formula, symmetry, system, theory, remark, result
monoclinic HfO2, P21/c, "Os on Hf's site, net spin 2 μB at charge +2 and 3 μB at charge +1", DD-r2SCAN, "a lower electronic state was found; the carrier changes its orbital on the way; such barriers missed their lab check, and real ones can be far lower", electron capture barrier from Marcus theory (initial charge state +2) 1.85 eV
HfCl₄ adsorbed on bare α-quartz SiO₂(0001) with siloxane-bridge termination, -, "coverage 0.70 per nm², intact", RPA@PBEsol//r2SCAN+rVV10, not checked against measurements, ΔE_ads (negative means binding) -0.30 eV
OH-terminated α-Al₂O₃(0001) with 15.3 bridging OH nm⁻², -, "band of the O-H stretch of weakly hydrogen-bonded OH bonded to two Al (the lower in wavenumber of 2 such; one mode per cell) at the reacting site after the step O-H* + SiMe2(NMe2)2 → O-SiMe2(NMe2)* + HNMe2, 1.4 nm² cell", rev-vdW-DF2, not checked against measurements; the product may have lower forms, infrared intensity per cell for polarization perpendicular to the surface 24 km/mol
Ge (Fd-3m) substitutionally doped with 1.4×10²¹ cm⁻³ Al (3.12 at.%), -, "periodic array of neutral dopants, at the undoped r2SCAN lattice, no spin-orbit coupling, conduction band edge taken at L", LAK on r2SCAN geometries, not checked against measurements, "shift of the valence band maximum on doping, referenced to the host atomic cores 0.137 eV; Bloch character retained by the valence band edge 97 %; projection of the VBM state onto Al 2.5 %; doping-induced conduction band edge shift (aligned at the host cores) 0.129 eV; Bloch character retained by the conduction band edge 94 %; Al contribution to the conduction band minimum 1.1 %"
gas-phase reaction ZrCp2Cl2 → ZrCp2Cl + Cl, -, -, ωB97M(2)//PBE0-D3(BJ), not checked against measurements, molar reaction enthalpy at 298 K 428.0 kJ mol⁻¹
gas-phase dissociative electron attachment e⁻ + SnH2(NMe2)2 → SnH(NMe2)2 + H⁻, -, -, ωB97M-V//ωB97X-D3(BJ), not checked against measurements, "Eth (thermochemical, 0 K) 2.22 eV"
interstitial O in amorphous In-Zn oxide (In:Zn = 2:1), -, "at a site where it rests at charge 0 as a peroxide ion, with O bonded to In at 2.22 Å, In at 2.25 Å, and O bonded to In at 2.22 Å, In at 2.31 Å, Zn at 2.40 Å", HSE06 (relaxed in HSE06), "a learned potential made the glass; not checked against measurements, and a related check on crystals missed; the RPA puts such levels lower in energy; one site in one model", transition level ε(0/−2) measured down from the CBM 0.62 eV
gaseous GeCl3(OSiH3), -, name: trichloro(siloxy)germane, binary-encounter-Bethe (BEB) theory on Hartree-Fock orbitals with an ωB97M-V threshold, not checked against measurements, maximum total electron-impact ionization cross section 16.5 Å²; electron impact energy at maximum σ_ion 73 eV
Br₂ + InCl₂(NH₂)(H₂O) → NH₂Br + InBrCl₂(H₂O) (in water), -, "undissociated molecules at 1 mol/L in pure water, no explicit solvent", PBE0-D3(BJ)/SMD//B3LYP-D4, checked against only a few measurements, free energy of reaction ΔGr (T = 25 °C) -5.6 kJ mol⁻¹
reaction Ru(acac)3(g) + 3/2 Si2H6(g) → Ru(s) + 3 SiH3OC(CH3)(CHC(CH3)(O))(g), -, acac: acetylacetonate, rev-vdW-DF2, "this method missed its lab check, putting depositions too far uphill", "ΔE_rxn (electronic) -1.79 eV; free energy of reaction, ΔGr, at 200 °C and a partial pressure of 1 bar for each gas -2.24 eV; free energy of reaction, ΔGr, at 300 °C and a partial pressure of 1 bar for each gas -2.34 eV; free energy of reaction, ΔGr, at 400 °C and a partial pressure of 1 bar for each gas -2.44 eV"
Dy-doped wurtzite AlN with Dy on 8.33% of cation sites, -, "stress-free, one quasi-random Al44Dy4N48 cell, uniform polarization reversal through the layered hexagonal structure", LDA, the same calculation in r2SCAN+rVV10 missed its lab check; real films switch at far lower fields, "forward intrinsic coercive field (maximum-slope estimate from the switching path) 25.4 MV/cm; Ec (intrinsic, max. path slope, backward) 25.3 MV/cm"
amorphous InGaZnO₄ with 6.9 OH/nm², -, "reaction OH* + BuSH → SBu* + H2O (BuSH = butanethiol), 1.16 nm² cell", optB88-vdW//r2SCAN+rVV10, not checked against measurements; one patch of a glass that a learned potential made; the slab has a lower form, "final-state energy with products adsorbed, relative to reactants at infinite separation -0.72 eV; net reaction energy with reactants and products at infinite separation -0.59 eV; E_des of the gaseous product 0.14 eV"
one O atom on defective freestanding ML h-BN (single V_N), -, "the relaxed defect's two sides differ, and one is called the upper, where it lands from below", HSE06-D3(BJ) on r2SCAN+rVV10 geometries, -, total magnetic moment 1 μB; computed Eg at Γ (71-atom periodic sheet) 2.00 eV
H-terminated Si(110) (one H per top-layer Si atom), -, "reaction PH3 → PH2* + H* (opening one of the surface's Si-Si bonds), 1.25 nm² cell", ωB97M-V//r2SCAN+rVV10, not checked against measurements, "final-state energy with products adsorbed, relative to reactants at infinite separation 0.17 eV"
gas-phase reaction SiMe3(NEt2) + H2O → SiMe3(OH) + HNEt2, -, -, transition-state theory on ωB97M-V//PBE0-D3(BJ), not checked against measurements; the barrier from the reactants' complex may be much higher, "log10(k′/s⁻¹), with k′ the pseudo-first-order rate constant at 100 Pa co-reactant and 200 °C -7.8; log10(k′/s⁻¹), with k′ the pseudo-first-order rate constant at 100 Pa co-reactant and 300 °C -6.2; log10(k′/s⁻¹), with k′ the pseudo-first-order rate constant at 100 Pa co-reactant and 400 °C -5.0"
amorphous In-Ga-Zn oxide (In:Ga:Zn = 4:1:1), -, "O atom (neighbours Ga at 1.84 Å (which has 4 O), Ga at 1.97 Å (4 O), In at 2.15 Å (5 O), Zn at 2.43 Å (4 O); 2.61 Å from the defect) at interstitial H (charge 0; as H on metal; nearest metals Zn at 1.8 Å, Zn at 2.3 Å, Zn at 2.3 Å, Ga at 2.3 Å and Ga at 2.5 Å)", HSE06 on r2SCAN geometries, a learned potential made the glass; the structure isn't a minimum in HSE06; this form is never the stable one in HSE06, isotropic ¹⁷O hyperfine constant a_iso -19.9 MHz; principal value of A(¹⁷O) with the smallest magnitude -10.2 MHz; intermediate-magnitude ¹⁷O A-tensor principal component -10.5 MHz; principal ¹⁷O hyperfine coupling constant of largest magnitude -39.1 MHz
"amorphous multicomponent oxide with In, Ga and Zn cations in a mole ratio of 10:1:1", -, "In atom (bonded to 5 O and 1 H; to 6 O without the defect; 2.31 Å from the defect) at an O vacancy holding two H (charge +2; as one H on metal and a hydroxyl; the missing O was bonded to 4 In; nearest metals In at 2.1 Å, In at 2.2 Å, In at 2.3 Å, In at 2.3 Å and In at 3.4 Å)", r2SCAN, "such values missed their lab check, which had only other elements; a learned potential made the glass", C_Q (e²qQ/h) of ¹¹⁵In 145 MHz; electric-field-gradient (EFG) asymmetry η 0.44
hafnon (HfSiO₄), -, "complex of substitutional fluorine on the oxygen site and hydrogen at an interstitial site, charge 0", r2SCAN, such values missed their lab check, average change in oxygen 1s binding energy from its perfect-crystal value for 2 atoms 3.2 Å from the defect center (initial-state approximation) -0.06 eV; O 1s binding energy shift relative to defect-free bulk in the initial-state approximation (single atom 3.3 Å from the defect centre) -0.04 eV; O 1s binding energy shift relative to defect-free bulk in the initial-state approximation (single atom 4.2 Å from the defect centre) 0.18 eV; O 1s binding energy shift relative to defect-free bulk in the initial-state approximation (single atom 4.8 Å from the defect centre) -0.17 eV
the intermediate in the aqueous cleavage of the Si-O bond of Si(OSiH3)2(CH3)-OSiH3 (a cluster model of a low-k organosilicate) by HO2⁻ (keeping its O-O bond), -, "3 further explicit waters, etchant at 1 mol/L, associative path; at this point: adduct", B3LYP-D4/C-PCM, -, Si–O distance to the leaving group 1.694 Å
"SiBCN glass (H atomic fraction 8%, model stoichiometry Si₂₈B₂₄N₅₄C₈H₁₀)", -, "one H2 molecule, at one cell's bottleneck, in a ring of 5 Si, 2 B and 7 N atoms, centred 1.68 Å from the nearest atom of the undisturbed glass, closest contact H to H 1.81 Å", r2SCAN+rVV10, "not checked against measurements; the glass is a bond-switching model; for the intact gas, which may also react with the glass", "permeation energy barrier ΔE_perm (top of the easiest pathway through the glass, with the free gas as zero) 0.36 eV; Ea for diffusion (highest transition state on the easiest route through the glass vs. the most stable site) 0.52 eV; change in the permeation barrier due to zero-point motion 0.12 eV"
rutile MgF₂, -, arsenic at an interstitial site, r2SCAN with HSE06 band edges, a lower state may be missing; an unsure finite-size correction; the host's gap may be too narrow, transition level ε(+3/+2) measured from the VBM 3.27 eV; transition level ε(+3/+2) measured down from the CBM 6.20 eV; transition level ε(+2/+1) measured from the VBM 4.54 eV; transition level ε(+2/+1) measured down from the CBM 4.93 eV; transition level ε(−2/−3) measured from the VBM 8.50 eV; transition level ε(−2/−3) measured down from the CBM 0.97 eV
the reaction NCCN* → CCN* + N* on Rh(211), -, -, rev-vdW-DF2, not checked against measurements, "reaction energy E_rxn, non-interacting separate adsorbates -0.80 eV"
gas-phase dissociation Sb(OEt)⁺ → Sb⁺ + OEt, -, -, ωB97M-V//ωB97X-D3(BJ), not checked against measurements; an atom's spin-orbit lowering may be too small; a structure keeps a stray imaginary mode, dissociation energy D_0 3.48 eV
OH_S in free-standing monolayer 1T-SnS₂, -, -, r2SCAN+rVV10 + spin-orbit coupling, "a shallow level, mostly set by the cell's size; depends on the cell's size; such values missed their lab check", transition level ε(+1/0) measured from the VBM 1.56 eV; transition level ε(+1/0) measured down from the CBM 0.40 eV; ε(+1/0) − E_vac -5.55 eV
β-SiC, -, "gold at an interstitial site, charge +1, no free-carrier scattering, 1e20 defects/cm³", PBEsol (partly with r2SCAN force constants) + T-matrix and Boltzmann transport, "the same calculation in r2SCAN missed its lab check on dopants that give free carriers; the defect's scattering is probably a little low; from a small supercell, whose images affect the defect strongly", lattice thermal conductivity κL at 200 K 137 W/mK; lattice thermal conductivity κL at 400 K 103 W/mK; lattice thermal conductivity κL at 600 K 82.6 W/mK
scandium adatom on a free-standing trigonal-prismatic (2H) WSe₂ monolayer, -, -, dielectric-dependent range-separated hybrid r2SCAN, the same atoms are lower as another defect; such values missed their lab check, transition level ε(+1/0) measured from the VBM 1.52 eV; transition level ε(+1/0) measured down from the CBM 1.05 eV; ε(+1/0) − E_vac -4.24 eV; transition level ε(0/−1) measured from the VBM 2.69 eV; transition level ε(0/−1) measured down from the CBM -0.11 eV; ε(0/-1) − E_vac -3.08 eV
Ge (Fd-3m) substitutionally doped with 1.4×10²¹ cm⁻³ N (3.12 at.%), -, "periodic array of neutral dopants, at the undoped r2SCAN lattice, no spin-orbit coupling, conduction band edge taken at L", LAK on r2SCAN geometries, not checked against measurements, "conduction valley offset ΔEΓ from the band edge (undoped host) 0.032 eV; energy above the CBM of the electron valley 0.81 of the way from the zone center to X, without doping 0.301 eV"
Co self-adatom on Co(101̄0), -, -, r2SCAN+rVV10, this method missed its lab check on metal adatoms, "E_ads (vs. isolated atom, negative = bound) -4.239 eV"
TiO₂ (rutile), -, "(111) film strained 50% of the way to the lattice of WO2, space group C2/c, the ideal rutile cell's axes a ≤ b, single domain at 0 K and fixed strain", PBEsol, the same calculation in r2SCAN+rVV10 missed its lab check; undoped rutile TiO2 comes out much too soft, large-signal out-of-plane permittivity over ±1 MV/cm 188; change in out-of-plane polarization from 0 to 1 MV/cm 16.52 μC/cm²; energy stored per unit volume at a through-thickness field of 1 MV/cm 7.85 J/cm³
gaseous GeMe2(CF3)⁻, -, "singlet, anion of: dimethyl(trifluoromethyl)germanium", ωB97X-D3(BJ), -, zero-point vibrational energy 2.313 eV
Si–O bond cleavage in Si(OSiH₃)₂F-OSiH₃ (SiO₂ cluster model) by two HF molecules in aqueous solution, -, "3 further explicit waters, etchant at 1 mol/L, its parts already together, associative path", r2SCAN-D4/SMD//B3LYP-D4, this method missed its lab check, ΔG(separated reactants → product complex) at 25 °C 16.8 kJ mol⁻¹
amorphous Ga₂O₃ (a-Ga₂O₃), -, "O atom (bonded to 3 Ga; 2.61 Å from the defect) at an O vacancy (charge 0; the missing O was bonded to 3 Ga; nearest metals Ga at 1.6 Å, Ga at 1.6 Å, Ga at 1.9 Å, Ga at 3.4 Å and Ga at 3.5 Å)", LAK on r2SCAN geometries, such values missed their lab check; a learned potential made the glass, ¹⁷O NMR quadrupolar coupling parameter C_Q 4.45 MHz